First-principles data

Calculations on a nonpolar o-phase (Pbcn) HfO₂ (101) film with 5 layers of metal ions and vacuum on both sides (Miller indices referred to a 4.9 × 5.7 × 5.2 Å cell, clean surface) with HSE06 on r2SCAN+rVV10 geometries (remark: not checked against measurements; the k-mesh can miss a band edge) yield an electron affinity (EA) based on the bulk conduction band edge, averaged over the top and bottom surfaces of 0.94 eV.
Calculations on a free-standing (101) film of 8 cation layers cut from polar orthorhombic (Pca21) ZrO2 (polar axis c, with 2 H2O taken up on each face per 37 Å² cell) with one-shot HSE06 on r2SCAN+rVV10 orbitals and geometries (remark: not checked against measurements; it may have no barrier to the lower form; sensitive to the arrangement of H; only metastable; the k-mesh can miss a band edge) yield an electron affinity from the bulk CBM at the positive polar surface of 0.12 eV and a χ (bulk CBM, P⁻ surface) of 2.07 eV.
With r2SCAN+rVV10, we obtain for an m-Hf₀.₅Zr₀.₅O₂ (111) slab in vacuum (P21/c, 5 cation layers) (layered Hf/Zr ordering, 2 adsorbed H₂O per face, 49 Å² surface cell) (remark: not checked against measurements; sensitive to the arrangement of H; the k-mesh can miss a band edge) an electron affinity Eea of the termination with the higher vacuum energy, using the bulk conduction band edge of 2.61 eV and an electron affinity from the bulk CBM at the surface with the lower vacuum level of 2.57 eV.
Calculations on a substrate-free brookite-type TiO₂ film ((100) orientation, 5 cation layers) (Miller indices referred to a 9.2 × 5.4 × 5.1 Å cell, clean surface) with r2SCAN+rVV10 (remark: not checked against measurements; the k-mesh can miss a band edge) yield an electron affinity Eea of the termination with the higher vacuum energy, using the bulk conduction band edge of 5.47 eV and an electron affinity from the bulk CBM at the surface with the lower vacuum level of 5.31 eV.